Computed values

[AM05] Rb2LaOsO6 (space group Fm-3m, no. 225): D(E) averaged from about 0.4 eV below to about 0.4 eV above EF = 0.430 states/eV per atom
[rMS-RPBEl] HfPtPd2 (space group P4/mmm, no. 123): D(E) averaged from about 0.4 eV below to about 0.4 eV above EF = 0.259 states/eV per atom
[v2-sregTM] La5CSe4 (space group I4), Te substituting for Se, 1 in 12: D(E) averaged from about 0.4 eV below to about 0.4 eV above EF = 0.476 states/eV per atom
[r2SCAN] Hf3Zr2S8Te2 (space group P-3m1, no. 164): D(E) averaged from about 0.4 eV below to about 0.4 eV above EF = 0.224 states/eV per atom
[PBEsol] YCrPt6 (space group P4/mmm, no. 123), point defect Pd_Pt (next to 8 Pt and 4 Y), 1 in 24: D(E) averaged from about 0.4 eV below to about 0.4 eV above EF = 0.942 states/eV per atom, spin polarisation of the electronic states near the Fermi level = 44.72 %, net spin magnetization integrated over the cell = 8.811 μ_B, highest spin magnetic moment among all atomic sites = 2.549 μ_B
[HSE06] Ru8GeSi7 (space group P4/mmm, no. 123), point defect V_Ru⁰ (next to 8 Si), 32-atom cell: D(E) averaged from about 0.4 eV below to about 0.4 eV above EF = 0.203 states/eV per atom
[r2SCAN] Mn2RhSe4 (space group P1, no. 1), point defect V_Mn⁰ (6-fold site), 35-atom cell: D(E) averaged from about 0.4 eV below to about 0.4 eV above EF = 0.367 states/eV per atom, spin polarisation of the electronic states near the Fermi level = -34.89 %, net spin magnetization integrated over the cell = 1.43 μ_B, highest spin magnetic moment among all atomic sites = 4.329 μ_B
[PBEsol] CoSn2 (cobalt distannide) (space group I4/mcm, no. 140), point defect Ni_Sn, 6.25% Ni: D(E) averaged from about 0.4 eV below to about 0.4 eV above EF = 0.712 states/eV per atom
[r2SCAN] Zn3GeSb4 (space group I-42m), neutral Ge-on-Zn antisite (site 1 of 2), 32-atom cell: D(E) averaged from about 0.4 eV below to about 0.4 eV above EF = 0.386 states/eV per atom
[r2SCAN+D3(BJ)] Be2SnPbSb4 (space group I-4, no. 82): D(E) averaged from about 0.4 eV below to about 0.4 eV above EF = 0.096 states/eV per atom
[vdW-DF-C09] Ca2Ag3Ga4Al (space group P-4m2, no. 115), point defect O_i⁰, 30-atom cell: D(E) averaged from about 0.4 eV below to about 0.4 eV above EF = 0.411 states/eV per atom
[TPSS] Mo2Cr2CN3 (space group P3m1, no. 156), substitutional vanadium impurity at the chromium site (site 1 of 2), 25% V: D(E) averaged from about 0.4 eV below to about 0.4 eV above EF = 0.451 states/eV per atom
[OFR2] hcp metallic silver, point defect Nb_Ag, 4.17% Nb: D(E) averaged from about 0.4 eV below to about 0.4 eV above EF = 0.379 states/eV per atom
[AM05] Zr3GeN (space group Cmcm), C substituting for N, 1 in 6: D(E) averaged from about 0.4 eV below to about 0.4 eV above EF = 0.505 states/eV per atom
[r2SCAN] WTi3O8 (space group Pmm2, no. 25): D(E) averaged from about 0.4 eV below to about 0.4 eV above EF = 0.351 states/eV per atom, spin polarisation of the electronic states near the Fermi level = 38.06 %, highest spin magnetic moment among all atomic sites = 0.536 μ_B
[HSEsol] MgZr4Cu (space group P4/mmm, no. 123): D(E) averaged from about 0.4 eV below to about 0.4 eV above EF = 0.634 states/eV per atom
[PBEsol] FeIr4ZnGa2 (space group P4/mmm), Ge substituting for Ga (site 1 of 2), 1 in 8 (remark: doubtful: the average over energy may be far from the value at the Fermi level itself, and can even change the other way): D(E) averaged from about 0.4 eV below to about 0.4 eV above EF = 0.465 states/eV per atom, spin polarisation of the electronic states near the Fermi level = -43.03 %
[PBEsol] MnCoPd3Ni3 (space group P4mm, no. 99), point defect Li_Ni (next to 2 Co, 2 Mn, 6 Ni and 2 Pd), 1 in 12: D(E) averaged from about 0.4 eV below to about 0.4 eV above EF = 1.139 states/eV per atom, spin polarisation of the electronic states near the Fermi level = -45.62 %, net spin magnetization integrated over the cell = 32.48 μ_B, highest spin magnetic moment among all atomic sites = 3.538 μ_B
[BLYP] WC-type molybdenum monophosphide: D(E) averaged from about 0.4 eV below to about 0.4 eV above EF = 0.405 states/eV per atom
[MS-PBEl] L12 Ni3Ge (space group Pm-3m): D(E) averaged from about 0.4 eV below to about 0.4 eV above EF = 0.633 states/eV per atom
[LDA] Zr3NO (space group R-3, no. 148), point defect V_N⁰, 30-atom cell: D(E) averaged from about 0.4 eV below to about 0.4 eV above EF = 0.471 states/eV per atom
[SCAN] L12 TiPd3 (space group Pm-3m), Sc substituting for Ti, 25% Sc (remark: doubtful: the average over energy may be far from the value at the Fermi level itself, and can even change the other way): D(E) averaged from about 0.4 eV below to about 0.4 eV above EF = 0.287 states/eV per atom
[r2SCAN+SOC] Hf3Rh2PdAl3 (space group P31m), neutral Al-on-Rh antisite, 27-atom cell: D(E) averaged from about 0.4 eV below to about 0.4 eV above EF = 0.387 states/eV per atom
[LDA] La8Ge5Sn (space group I-4), neutral Ge interstitial, 28-atom cell: D(E) averaged from about 0.4 eV below to about 0.4 eV above EF = 0.630 states/eV per atom
[PBEsol] V2WSi6 (space group C222, no. 21): D(E) averaged from about 0.4 eV below to about 0.4 eV above EF = 0.417 states/eV per atom
[r2SCAN] Ti2WCu (space group P4/mmm, no. 123), point defect V_Cu⁰, 32-atom cell: D(E) averaged from about 0.4 eV below to about 0.4 eV above EF = 0.942 states/eV per atom
[vdW-DF3-opt2] Pd2AuCu2 (space group Cmcm, no. 63): D(E) averaged from about 0.4 eV below to about 0.4 eV above EF = 0.601 states/eV per atom
[r2SCAN] Sr3BiO6 (space group R-3): D(E) averaged from about 0.4 eV below to about 0.4 eV above EF = 1.109 states/eV per atom
[r2SCAN] Y2MnNi4P3 (space group P-4m2), Fe substituting for Mn, 1 in 4: D(E) averaged from about 0.4 eV below to about 0.4 eV above EF = 0.533 states/eV per atom, spin polarisation of the electronic states near the Fermi level = -3.48 %, net spin magnetization integrated over the cell = 14.79 μ_B, highest spin magnetic moment among all atomic sites = 3.558 μ_B
[LDA] Mo8Cr (space group I4/mmm, no. 139): D(E) averaged from about 0.4 eV below to about 0.4 eV above EF = 0.728 states/eV per atom
[LDA] YPdAu4 (space group R3m, no. 160), point defect In_Au (6-fold site), 1 in 16: D(E) averaged from about 0.4 eV below to about 0.4 eV above EF = 0.427 states/eV per atom
[HSE03] Zr6CuSb2 (space group P-62m), In substituting for Sb, 25% In: D(E) averaged from about 0.4 eV below to about 0.4 eV above EF = 0.750 states/eV per atom